## (1 3 1)-oriented Co4Fe5Si surface in Cmmm
r2SCAN results
work function: 4.30 eV